Tl6Ba6Hf4IrTa7O36 [P3m1] by DFT-r2SCAN → density 9.67 g/cm^3, energy above the convex hull of competing phases 29 meV atom⁻¹, cohesion energy 6.47 eV atom⁻¹
Ni5Zn [P-62m] by DFT-r2SCAN → mean atomic volume 10.8 Å³ per atom
SrLa3Mn3AlSi4B12 [P1], (011) surface plane by DFT-r2SCAN → γ_surf 1.34 J m-2
Cr2GeTe3 [P-6m2] by r2SCAN+rVV10 → E_f -0.17 eV atom⁻¹
SrZr2VN5 [P21/m] by DFT-r2SCAN → E_f -1.46 eV atom⁻¹
RbLi3TiS4 [P-1] by HSEsol → calculated smallest direct gap 3.55 eV, calculated SOC-corrected band gap 3.42 eV, density 2.43 g/cm^3, energy above the convex hull of competing phases 13 meV atom⁻¹
Ni3ZrO5 [P-1] by r2SCAN+U → net spin moment 0.00 μ_B/atom
Hf3SiC2 [P63/mmc] by DFT-r2SCAN → calculated bandgap 0.00 eV
GaMo3O6 [R-3], no spin by DFT-r2SCAN → mean atomic volume 12.3 Å³ per atom
Fe6CoPt [Pm-3], (221) surface by DFT-r2SCAN → γ_surf 2.36 J m-2
SiB2CS2 [P3m1] by r2SCAN+rVV10 → density 2.76 g/cm^3, energy above the convex hull of competing phases 36 meV atom⁻¹, cohesion energy 5.63 eV atom⁻¹
YMn2Co2Ga2Ge2 [I4mm] by DFT-r2SCAN → energy by which the lowest altermagnetic ordering is favored over its best non-AM competitor -38.6 meV per magnetic atom
AgBe2InTe4 [I-4] by r2SCAN+rVV10 → compression modulus 53 GPa
ordered Sn0.5Ge0.5 [Pnnm] by DFT-r2SCAN → E_f 0.03 eV atom⁻¹
Mg3Co4Ge3 [P21/m] by DFT-r2SCAN → E_f -0.14 eV atom⁻¹
Co2In2Si3 [P63/mmc] by DFT-r2SCAN → E_f 0.27 eV atom⁻¹